First-principles data

Ta3BaSe6 (space group P6_3/mcm) by r2SCAN+rVV10 => modulus of rigidity (G) 33.5 GPa, Young's modulus 84.5 GPa, Poisson ratio (ν) 0.26, crystal density 7.41 g/cc, bulk modulus under hydrostatic loading 57.9 GPa, universal elastic anisotropy (A_U) 0.95
PdNi5Sc6 (space group Cmmm) by r2SCAN => modulus of rigidity (G) 47.7 GPa, Young's modulus 126 GPa, Poisson ratio (ν) 0.32, crystal density 5.80 g/cc, bulk modulus under hydrostatic loading 117 GPa, universal elastic anisotropy (A_U) 0.00
PdNi2Sb6 (space group P-31m) by r2SCAN => modulus of rigidity (G) 54.0 GPa, Young's modulus 136 GPa, Poisson ratio (ν) 0.25, crystal density 7.96 g/cc, bulk modulus under hydrostatic loading 91.9 GPa, universal elastic anisotropy (A_U) 0.52
Ta2RhS6 (space group C2/m) by r2SCAN+rVV10 => modulus of rigidity (G) 30.9 GPa, Young's modulus 76.9 GPa, Poisson ratio (ν) 0.25, crystal density 6.31 g/cc, bulk modulus under hydrostatic loading 35.5 GPa, universal elastic anisotropy (A_U) 4.7
In8RhLa2 (space group P4/mmm) by r2SCAN => modulus of rigidity (G) 37.0 GPa, Young's modulus 93.4 GPa, Poisson ratio (ν) 0.26, crystal density 7.78 g/cc, bulk modulus under hydrostatic loading 65.1 GPa, universal elastic anisotropy (A_U) 0.01
NbHfSb (space group I4/mmm) by r2SCAN => modulus of rigidity (G) 37.5 GPa, Young's modulus 103 GPa, Poisson ratio (ν) 0.37, crystal density 10.4 g/cc, bulk modulus under hydrostatic loading 132 GPa, universal elastic anisotropy (A_U) 6.8
La6Au2ON (space group P21/c) by r2SCAN+rVV10 => modulus of rigidity (G) 26.8 GPa, Young's modulus 71.8 GPa, Poisson ratio (ν) 0.34, crystal density 8.27 g/cc, bulk modulus under hydrostatic loading 74.3 GPa, universal elastic anisotropy (A_U) 0.12
Sn2AgCa2 (space group C2/m) by r2SCAN => modulus of rigidity (G) 29.5 GPa, Young's modulus 73.7 GPa, Poisson ratio (ν) 0.25, crystal density 5.23 g/cc, bulk modulus under hydrostatic loading 48.5 GPa, universal elastic anisotropy (A_U) 0.13
3R-molybdenum sulfide selenide (space group R3m) by r2SCAN+rVV10 => modulus of rigidity (G) 37.8 GPa, Young's modulus 92.1 GPa, Poisson ratio (ν) 0.22, crystal density 5.96 g/cc, bulk modulus under hydrostatic loading 39.2 GPa, universal elastic anisotropy (A_U) 4.5
Ni4NbB2 (space group Cmmm) by r2SCAN => modulus of rigidity (G) 128 GPa, Young's modulus 329 GPa, Poisson ratio (ν) 0.29, crystal density 8.41 g/cc, bulk modulus under hydrostatic loading 260 GPa, universal elastic anisotropy (A_U) 0.71
RhPtGa4 (space group P4/mmm) by r2SCAN => modulus of rigidity (G) 23.0 GPa, Young's modulus 65.4 GPa, Poisson ratio (ν) 0.42, crystal density 9.37 g/cc, bulk modulus under hydrostatic loading 134 GPa, universal elastic anisotropy (A_U) 0.61
PdMn4V5 (space group P4/mmm) by r2SCAN => modulus of rigidity (G) 66.1 GPa, Young's modulus 163 GPa, Poisson ratio (ν) 0.23, crystal density 7.09 g/cc, bulk modulus under hydrostatic loading 99.4 GPa, universal elastic anisotropy (A_U) 0.49
Sn5Ti6 (space group Immm) by r2SCAN => modulus of rigidity (G) 61.9 GPa, Young's modulus 156 GPa, Poisson ratio (ν) 0.26, crystal density 6.80 g/cc, bulk modulus under hydrostatic loading 107 GPa, universal elastic anisotropy (A_U) 0.10
Ni5GeSi (space group P4/mmm) by r2SCAN => modulus of rigidity (G) 94.1 GPa, Young's modulus 244 GPa, Poisson ratio (ν) 0.30, crystal density 8.15 g/cc, bulk modulus under hydrostatic loading 203 GPa, universal elastic anisotropy (A_U) 0.37
In9Cu2Y3 (space group Immm) by r2SCAN => modulus of rigidity (G) 31.8 GPa, Young's modulus 82.4 GPa, Poisson ratio (ν) 0.29, crystal density 7.33 g/cc, bulk modulus under hydrostatic loading 66.4 GPa, universal elastic anisotropy (A_U) 0.30
LaAuGa (space group P-6m2) by r2SCAN => modulus of rigidity (G) 33.2 GPa, Young's modulus 87.5 GPa, Poisson ratio (ν) 0.32, crystal density 9.50 g/cc, bulk modulus under hydrostatic loading 75.2 GPa, universal elastic anisotropy (A_U) 0.47
RbFe(SO4)2 (space group P-3) by r2SCAN+U => modulus of rigidity (G) 24.2 GPa, Young's modulus 56.3 GPa, Poisson ratio (ν) 0.16, crystal density 3.24 g/cc, bulk modulus under hydrostatic loading 26.2 GPa, universal elastic anisotropy (A_U) 1.1
Mo3Ho2Si4 (space group P2_1/c) by r2SCAN => modulus of rigidity (G) 107 GPa, Young's modulus 265 GPa, Poisson ratio (ν) 0.24, crystal density 8.13 g/cc, bulk modulus under hydrostatic loading 168 GPa, universal elastic anisotropy (A_U) 0.08
nickel tantalate (space group P321) by r2SCAN+U => modulus of rigidity (G) 109 GPa, Young's modulus 281 GPa, Poisson ratio (ν) 0.29, crystal density 8.70 g/cc, bulk modulus under hydrostatic loading 225 GPa, universal elastic anisotropy (A_U) 0.19
Al9Co2La (space group P6/mmm) by r2SCAN => modulus of rigidity (G) 59.7 GPa, Young's modulus 149 GPa, Poisson ratio (ν) 0.25, crystal density 4.06 g/cc, bulk modulus under hydrostatic loading 100 GPa, universal elastic anisotropy (A_U) 0.34
Ga7Co2Mg3 (space group C2/c) by r2SCAN => modulus of rigidity (G) 48.0 GPa, Young's modulus 121 GPa, Poisson ratio (ν) 0.26, crystal density 5.79 g/cc, bulk modulus under hydrostatic loading 83.5 GPa, universal elastic anisotropy (A_U) 0.30
Al2BaSi2 (space group Cmcm) by r2SCAN => modulus of rigidity (G) 34.6 GPa, Young's modulus 87.0 GPa, Poisson ratio (ν) 0.26, crystal density 3.43 g/cc, bulk modulus under hydrostatic loading 59.8 GPa, universal elastic anisotropy (A_U) 0.41
InScS3 (space group P2_1/m) by r2SCAN+rVV10 => modulus of rigidity (G) 14.4 GPa, Young's modulus 37.6 GPa, Poisson ratio (ν) 0.30, crystal density 3.47 g/cc, bulk modulus under hydrostatic loading 28.1 GPa, universal elastic anisotropy (A_U) 3.8
AuCa2 (space group Pnma) by r2SCAN => modulus of rigidity (G) 13.7 GPa, Young's modulus 36.8 GPa, Poisson ratio (ν) 0.34, crystal density 5.36 g/cc, bulk modulus under hydrostatic loading 38.9 GPa, universal elastic anisotropy (A_U) 0.49